First-principles data

ZrSHCl (R3m), +1.2% uniaxial strain along [1-100] by PET-OMat-S+D3(BJ) (machine-learned potential) → energy relative to the unstrained cell 1.112 meV/atom, uniaxial stress, positive in tension 1.817 GPa
InSbS3 (Cmc21), +2.4% uniaxial strain along [010] by rVV10 → energy relative to the unstrained cell 1.556 meV/atom, uniaxial stress, positive in tension 0.799 GPa
Rb2Zn2OSe2 (C2/m), -1% uniaxial strain along [100] by LDA → energy relative to the unstrained cell 0.643 meV/atom, uniaxial stress, positive in tension -0.917 GPa
RbPtO6I (P312), -0.8% biaxial strain in the (11-20) plane by GGA-PBEsol → energy relative to the unstrained cell 0.608 meV/atom, mean in-plane stress, positive in tension -0.740 GPa
ordered Ga0.5Al0.5P (P-4m2), -1.5% uniaxial strain along [100] by GFN1-xTB (tight binding) → energy relative to the unstrained cell 1.597 meV/atom, uniaxial stress, positive in tension -1.588 GPa
AlSiP (R3m), +0.75% biaxial strain in the (11-20) plane by GGA-PBEsol → energy relative to the unstrained cell 1.296 meV/atom, mean in-plane stress, positive in tension 1.363 GPa
chalcopyrite CuAlS2 (I-42d), +3% uniaxial strain along [001] by PET-MAD-S 1.6 (machine-learned potential) → energy relative to the unstrained cell 2.920 meV/atom, uniaxial stress, positive in tension 1.746 GPa
ordered Ge0.3Si0.7 (R3m), +1.5% biaxial strain in the (0001) plane, other dimensions held by Tersoff (force field) → energy relative to the unstrained cell 6.417 meV/atom, mean in-plane stress, positive in tension 3.200 GPa
MgZn2O3 (I4/mmm), +2.25% biaxial strain in the (001) plane, other dimensions held by r2SCAN-L → energy relative to the unstrained cell 9.825 meV/atom, mean in-plane stress, positive in tension 7.418 GPa
ordered Sc0.25In0.25Al0.5N (P2/m), -1% biaxial strain in the (001) plane by MACE-MPA-0 (machine-learned potential) → energy relative to the unstrained cell 3.282 meV/atom, mean in-plane stress, positive in tension -5.163 GPa
BaSn2O3 (C2/c), +0.75% shear strain between [001] and [010] by SevenNet-l3i5 (machine-learned potential) → energy relative to the unstrained cell -0.603 meV/atom, shear stress -0.033 GPa
InAl3P2As2 (P-4m2), +2% uniaxial strain along [110], other dimensions held by PET-OMAD-S (machine-learned potential) → energy relative to the unstrained cell 2.902 meV/atom, uniaxial stress, positive in tension 2.023 GPa
AlP (aluminum phosphide) (P4_2/mnm), +3% uniaxial strain along [001] by r²SCAN → energy relative to the unstrained cell 7.949 meV/atom, uniaxial stress, positive in tension 3.943 GPa
Ga2NAs (P3m1), +1% biaxial strain in the (0001) plane, other dimensions held by PET-MAD-S 1.6 (machine-learned potential) → energy relative to the unstrained cell 2.285 meV/atom, mean in-plane stress, positive in tension 2.139 GPa
rhombohedral Al4C3 (R-3m), +2.25% shear strain between [1-100] and [0001] by mBEEF → energy relative to the unstrained cell 2.143 meV/atom, shear stress 2.696 GPa
cubic BaZrO3 (Pm-3m), +3% shear strain between [110] and [001] by GGA-PBEsol → energy relative to the unstrained cell 3.506 meV/atom, shear stress 2.563 GPa
zinc-blende InSb, +4.5% biaxial strain in the (111) plane by r²SCAN → energy relative to the unstrained cell 36.85 meV/atom, mean in-plane stress, positive in tension 3.506 GPa
CsK3AuCl3 (cesium potassium gold chloride) (Pm-3m), +1.5% biaxial strain in the (111) plane by LDA → energy relative to the unstrained cell 0.784 meV/atom, mean in-plane stress, positive in tension 0.280 GPa
Ag2PbBr4 (C2/m), +1.5% biaxial strain in the (010) plane, other dimensions held by GGA-PBEsol → energy relative to the unstrained cell 1.253 meV/atom, mean in-plane stress, positive in tension 0.421 GPa
Mg2Pb2SnS5 (magnesium lead tin sulfide) (R3m), +1.2% uniaxial strain along [0001] by vdW-DF-C09 → energy relative to the unstrained cell 0.740 meV/atom, uniaxial stress, positive in tension 0.863 GPa
Si3C (P-4m2), +1.6% biaxial strain in the (001) plane by Tersoff (force field) (remark: doubtful: it relaxed to a cell whose proportions differ from the given one's by over 8%) → energy relative to the unstrained cell 3.687 meV/atom, mean in-plane stress, positive in tension 2.565 GPa
Fe2AlSi (iron aluminum silicide) (P4/mmm), -3.6% biaxial strain in the (100) plane, other dimensions held by MACE-MPA-0 (machine-learned potential) → energy relative to the unstrained cell 55.23 meV/atom, mean in-plane stress, positive in tension -25.48 GPa
ordered In0.5Al0.5P (P-4m2), +1% biaxial strain in the (001) plane by GFN1-xTB (tight binding) → energy relative to the unstrained cell 1.234 meV/atom, mean in-plane stress, positive in tension 0.825 GPa
Mg3BN3 (P6_3/mmc), +1.5% biaxial strain in the (0001) plane, other dimensions held by r²SCAN → energy relative to the unstrained cell 4.223 meV/atom, mean in-plane stress, positive in tension 3.516 GPa
ordered In0.4Al0.6P0.8Sb0.2 (R3m), -1% biaxial strain in the (11-20) plane by PET-OMat-S (machine-learned potential) → energy relative to the unstrained cell 1.982 meV/atom, mean in-plane stress, positive in tension -1.294 GPa
PbTiF6 (lead titanium fluoride) (Fm-3m), -1.5% uniaxial strain along [001] by GGA-PBEsol → energy relative to the unstrained cell 2.033 meV/atom, uniaxial stress, positive in tension -2.248 GPa
Cs2TiSe3 (Cmcm), +2% biaxial strain in the (010) plane by PET-MAD-S 1.6 (machine-learned potential) → energy relative to the unstrained cell 3.605 meV/atom, mean in-plane stress, positive in tension 0.795 GPa
Sn3PtS6Se2 (P3m1), -2.4% uniaxial strain along [11-20] by PET-OMat-S+D3(BJ) (machine-learned potential) → energy relative to the unstrained cell 4.801 meV/atom, uniaxial stress, positive in tension -2.940 GPa
InGaZnO4 (indium gallium zinc oxide) (R3m), -0.5% biaxial strain in the (10-10) plane by GGA-PBEsol → energy relative to the unstrained cell 0.601 meV/atom, mean in-plane stress, positive in tension -1.194 GPa
KN3 (R-3m), +4.5% shear strain between [1-100] and [11-20] by r2SCAN+D3(BJ)-ATM → energy relative to the unstrained cell 0.585 meV/atom, shear stress 0.209 GPa
ordered Ga0.4Al0.6P0.6As0.4 (R3m), -1% biaxial strain in the (0001) plane by GFN1-xTB (tight binding) → energy relative to the unstrained cell 1.994 meV/atom, mean in-plane stress, positive in tension -1.487 GPa
HgTe (F-43m), +3% uniaxial strain along [111], other dimensions held by r²SCAN → energy relative to the unstrained cell 6.405 meV/atom, uniaxial stress, positive in tension 1.917 GPa